Simulation summary

BaHgAsH (P4/nmm) by DFT (PBEsol) (remark: without LO-TO splitting) → top zone-centre optical mode 774 cm^-1
tetragonal YOF, +4.5% shear deformation between [110] and [001] by DFT (PBEsol) (remark: without LO-TO splitting) → top zone-centre optical mode 541 cm^-1
CaAl2O4 (P2_1/m), ε_[100] = +2.4%, uniaxial by DFT (PBEsol) (remark: without LO-TO splitting) → top zone-centre optical mode 744 cm^-1
Ce2N2Se (P-3m1) by PBEsol+SOC (remark: without LO-TO splitting) → top zone-centre optical mode 459 cm^-1